Computed values

LaAlO<sub>3</sub> with an amorphous structure, one Kr atom by r²SCAN+rVV10 (remark: not checked against measurements; a learned potential made the glass; in some cells a lower path may be missing, or the energy may include a settling of the glass, or what the saddle joins is unconfirmed, or the barrier is only a lower bound for its path, or counted from a lower form of the glass) -> median of E<sub>TS</sub> − E<sub>min</sub> for diffusion over 5 cells (TS: highest point of the easiest path through the glass, min: lowest-energy site) 2.97 eV, ZPE-corrected diffusion barrier (highest point on the lowest-barrier path through the glass, relative to the most stable site, median of 5 cells) 2.98 eV
La<sub>2</sub>Si<sub>2</sub>O<sub>7</sub> with an amorphous structure, one H2O molecule, at one cell's bottleneck, in a ring of 2 La, 4 Si and 6 O atoms, centred 1.7 Å from the nearest atom of the undisturbed glass, closest contact H to O 1.52 Å by r²SCAN on r²SCAN+rVV10 geometries (remark: not checked against measurements; a learned potential made the glass; for the intact gas, which may also react with the glass; a lower path may be missing; the energy may include a settling of the glass; a lower site may be missing) -> activation energy for diffusion, from the most stable site to the top of the easiest path through the glass 1.84 eV
TiSi<sub>2</sub>O<sub>6</sub> with an amorphous structure, one Kr atom, at one cell's bottleneck, in a ring of 3 Ti, 4 Si and 7 O atoms, centred 2.19 Å from the nearest atom of the undisturbed glass, closest contact Kr to O 2.66 Å by r²SCAN+rVV10 (remark: not checked against measurements; a learned potential made the glass; counted from a lower form of the glass) -> activation energy for diffusion, from the most stable site to the top of the easiest path through the glass 1.93 eV
Nb<sub>2</sub>O<sub>5</sub> with an amorphous structure, one H2O molecule by rev-vdW-DF2 on r²SCAN+rVV10 geometries (remark: not checked against measurements; a learned potential made the glass; for the intact gas, which may also react with the glass; in some cells one of the path's saddles is unconfirmed, so the barrier may be too low, or a lower path may be missing, or what the saddle joins is unconfirmed, or the barrier is only a lower bound for its path, or counted from a lower form of the glass, or the energy may include a settling of the glass) -> median of E<sub>TS</sub> − E<sub>min</sub> for diffusion over 5 cells (TS: highest point of the easiest path through the glass, min: lowest-energy site) 1.33 eV